DFT results

Calculations on Re7B3 in P63mc with DFT (r2SCAN) yield a formation energy of -0.24 eV/atom. With DFT-LDA, we obtain for TiGa2 in I4_1/amd a formation energy of -0.52 eV/atom. With DFT (r2SCAN), we obtain for Nb4O5 in P4_2/nmc a formation energy of -2.42 eV/atom. Calculations on GaIrO4 in I41md with DFT (r2SCAN) yield a formation energy of -1.35 eV/atom. With r2SCAN+U, we obtain for cadmium metagermanate ilmenite a formation energy of -1.72 eV/atom. Calculations on Ag4TeSe5 in P-1 with r2SCAN+rVV10 yield a formation energy of -0.03 eV/atom. With DFT (r2SCAN), we obtain for CuBeGaSe3 in C222_1 a formation energy of -0.67 eV/atom. With r2SCANh, we obtain for arsenopyrite-type RuSbTe a formation energy of -0.44 eV/atom.